Calculated properties

- W diffusion along the Σ3 (110) twist grain boundary in bcc Mo: GGA-PBEsol (remark: the same calculation in r2SCAN missed its lab check) migration barrier of the pair of substitutional W and a vacancy on Mo sites (along [1-12]) 1.23 eV, migration barrier of the pair of substitutional W and a vacancy on Mo sites (along [1-1-1]) 1.09 eV